DFT results

NaGaGeS4 [I-4] was studied in HSE, where its ΔHf equals -0.8 eV/atom. SrGe3Si [I4mm] was studied in MS-PBEl, where its volume equals 22 Å^3/atom. Within SevenNet-0 (machine-learned potential), Mg5InAl [P4/mmm] is found to have a single-crystal elastic constant C44 of 12.01 GPa, an isotropic Poisson ratio (VRH) of 0.382, a vL (polycrystal) of 4.287 km/s, an aggregate shear-wave velocity VS of 1.875 km/s and a Debye temperature from elastic constants of 219.1 K. Hf2GeN [P6_3/mmc] (-2.4% biaxial strain in the (0001) plane) was studied in SevenNet-l3i5 (machine-learned potential), where its lowest q = 0 optical phonon frequency ν_opt (minus sign if imaginary) equals 47.25 cm⁻¹. Within GGA-PBEsol, CaAlIn5 [P4/mmm] is found to have a bulk resistivity at room temperature of 15 μΩ-cm. Within HISS, ScInN [R-3m] is found to have a volume of 20 Å^3/atom. Y4Hg3Zn [P4/mmm] (at 8 GPa) was studied in HSE (remark: without LO-TO splitting), where its maximum zone-center phonon frequency (no LO-TO splitting) equals 182 cm⁻¹. Within PBEsol+D3, MgHg3Te4 [P-43m] (remark: doubtful: it includes the strain energy of another functional's geometry) is found to have a mixing energy relative to HgTe and MgTe in the F-43m structure of 13.14 meV atom⁻¹. Within r²SCAN, TiNi3Pt [Cm] is found to have a volume of 12 Å^3/atom. brownmillerite Sr2In2O5 [Ima2] (-2.4% biaxial strain in the (100) plane) was studied in HSE, where its computed minimum vertical band gap equals 2.201 eV. Within GGA-PBEsol, BaCa2I6 [P-31m] is found to have a ΔHf of -1.9 eV/atom. Sr2Ca4Te3Se3 [C2/m] was studied in r2SCAN+D3(BJ) (remark: doubtful: it includes the strain energy of another functional's geometry), where its ΔHf equals -2.1 eV/atom. Sc4InAlN6 [Amm2] was studied in GGA-PBEsol (remark: doubtful), where its hole effective mass (harmonic mean over directions) equals 0.339 m₀. Sr2CuO2F2 [I4/mmm] was studied in WC, where its ΔHf equals -2.9 eV/atom. Within GGA-PBEsol, ZnAlSbTe [R3m] is found to have a ΔHf of -0.3 eV/atom. Within HSE12s+SOC, Cs2PtS2 [Immm] is found to have an aggregate shear-wave velocity VS of 1.690 km/s and a Debye temperature from elastic constants of 182.5 K.